| Formula | Space group | System | Method | Remark | Result |
|---|---|---|---|---|---|
| plutonium tribromide (PuBr<sub>3</sub>) | Cmcm | 2D form, 2 layers thick | rVV10+SOC | doubtful | WF 5.58 eV |
| RbKZnGe | Amm2 | - | SevenNet-0+D3(BJ) (machine-learned potential) | - | ΔH<sub>f</sub> -0.11 eV atom⁻¹ |
| Na2AuCoO4 | Amm2 | - | PBEsol | not the ground state | VRH shear modulus G 17.87 GPa; VRH-averaged elastic modulus E 47.66 GPa; largest atomic spin magnetic moment 1.465 μ_B; Voigt-Reuss-Hill Poisson ratio ν<sub>VRH</sub> 0.333; speed of sound (longitudinal, polycrystalline) 3.633 km s⁻¹; transverse sound velocity v<sub>t</sub> of the polycrystalline aggregate 1.817 km s⁻¹ |
| CePd2Si2 (100) surface | I4/mmm, tetragonal | d_slab = 4.1 Å | PBEsol | - | WF 4.13 eV |